compound & space group & case & theory & remark & result \\
\hline
(0001)-oriented Ca$_{2}$Ag$_{6}$Zn surface & P$\bar{3}$m1, trigonal & 12.1 Å thick & HSE06 & doubtful & electronic density of states near the Fermi level (within about 0.2 eV) 0.239 states/eV per atom \\
LaCoPoO6 & P312 & neutral La interstitial, 27-atom cell, from the pure elements & PBEsol & - & E$_{f}$ -3.17 eV \\